First-principles data

Experimentally, CsGeI3 (R3m) has a band gap of 1.53 eV. When rhombohedral perovskite CsGeI$_{3}$ is calculated with HSE, the band gap by HSE06 is 1.41 eV.